Within r2SCAN, rhombohedral V7Rh6 (R-3m) (remark: doubtful) is found to have an enthalpy of formation of -0.23 eV atom⁻¹.
monoclinic Si3Se4 (C2/m) was studied in PBEsol, where its enthalpy of formation equals -0.14 eV atom⁻¹.
rhombohedral MgAl2GeO6 (R-3) was studied in r²SCAN+rVV10 (remark: doubtful: it includes the strain energy of another functional's geometry), where its enthalpy of formation equals -2.87 eV atom⁻¹.
rhombohedral TiNb2Pt4Al (R-3m) was studied in HSE06, where its enthalpy of formation equals -0.77 eV atom⁻¹.
Within r2SCAN, ScAu6Bi (P4/mmm) is found to have an enthalpy of formation of -0.24 eV atom⁻¹.
tetragonal Sr2Pt3LiBi4 (P-4m2) was studied in r2SCAN, where its enthalpy of formation equals -0.66 eV atom⁻¹.
When CdGeP2 (I-42d) is measured, the formation enthalpy is -97.2 kJ/mol. Within SevenNet-l3i5 (machine-learned potential), tetragonal cadmium germanium phosphide (CdGeP2) (P-4m2) is found to have an enthalpy of formation of -0.07 eV atom⁻¹.
Within TPSS, monoclinic ordered MoTe1.75Se0.25 (Cm) (remark: doubtful: it includes the strain energy of another functional's geometry) is found to have an enthalpy of formation of -0.31 eV atom⁻¹.
rhombohedral zinc metagermanate (ZnGeO3) (R-3c) was studied in PBEsol, where its enthalpy of formation equals -1.60 eV atom⁻¹.
tetragonal LaIr2AsSi (I4mm) was studied in rMS-RPBEl, where its enthalpy of formation equals -0.87 eV atom⁻¹.
Within PET-OMat-S (machine-learned potential), Ti2Nb2NiAl7 (Imm2) is found to have an enthalpy of formation of -0.40 eV atom⁻¹.
D0a NbPt3 was studied in r2SCAN, where its enthalpy of formation equals -0.73 eV atom⁻¹.
hexagonal LaSH (P-6m2) was studied in r2SCAN, where its enthalpy of formation equals -1.82 eV atom⁻¹.
Within TPSS, tetragonal CaAgTe2 (P4/mmm) is found to have an enthalpy of formation of -0.75 eV atom⁻¹.
tetragonal ordered Mg0.5Hg0.5PbAs2 (I-4) was studied in MACE-MPA-0 (machine-learned potential), where its enthalpy of formation equals 0.03 eV atom⁻¹.
Within PBEsol, monoclinic TiVCr2N4 (Pm) (remark: doubtful: it relaxed to a cell whose proportions differ from the given one's by over 8%) is found to have an enthalpy of formation of -1.07 eV atom⁻¹.